DFT results

compound & symmetry & method & remark & magnetization M [μB/atom] & experimental value \\
\hline
tetragonal LaMn4Sn2 & No. 136 & r2SCAN & - & 0.0 & - \\
cubic GaCr2Se4 & No. 227 & PBE & - & 0.9 & - \\
hexagonal Ti2Nb3Ga3 & No. 193 & r2SCAN & - & 0.0 & - \\
LiVF6 & C2/m & r2SCAN & - & 0.0 & - \\
rhombohedral BCN & No. 160 & PBE & - & 0.0 & - \\
monoclinic Li2BaPbO4 & No. 12 & r2SCAN & - & 0.0 & - \\
hexagonal TcMnB & No. 180 & r2SCAN & - & 0.0 & - \\
tetragonal AuPS4 & No. 132 & PBE & - & 0.0 & - \\
monoclinic Ba2PrTaO6 & No. 12 & r2SCAN & 4f moments left out & 0.0 & - \\
tetragonal TbIrBe2Si & No. 107 & PBE & 4f moments left out & 0.0 & - \\
monoclinic potassium hexachlorotungstate(IV) & No. 12 & r2SCAN+U & - & 0.0 & - \\
hexagonal CeNiAl & No. 189 & r2SCAN & - & 0.0 & - \\
tetragonal Mn3Fe2O2F8 & No. 136 & r2SCAN+U & - & 0.3 & - \\
calcite-type strontium carbonate & No. 167 & r2SCAN & - & 0.0 & - \\
orthorhombic Y2Ni2Sn & No. 71 & PBE & - & 0.0 & - \\
monoclinic Li5Mn3O8 & No. 10 & r2SCAN+U & the magnetic order is undecided & 0.6 & - \\
NaCl-type holmium bismuthide & - & r2SCAN & 4f moments left out & 0.0 & - \\
rhombohedral sodium nickel fluoride & No. 161 & r2SCAN+U & - & 0.0 & NaNiF3 (phase not stated): saturation moment per atom = 0.0118 μB (in a saturating field, 77 K, weak ferromagnetic moment of canted antiferromagnet) \\
rhombohedral CaMgV2O4 & No. 166 & r2SCAN & - & 0.0 & - \\
orthorhombic CsCr2OS2 & No. 51 & r2SCAN & - & 0.0 & - \\
orthorhombic MgIrF7 & No. 74 & r2SCAN & - & 0.0 & - \\
orthorhombic LiRaLaTe3 & No. 63 & PBE & - & 0.0 & - \\
rhombohedral Tl2AgGaF6 & No. 146 & r2SCAN & - & 0.0 & - \\
orthorhombic Mg3SbAs & No. 62 & r2SCAN+rVV10 & - & 0.0 & - \\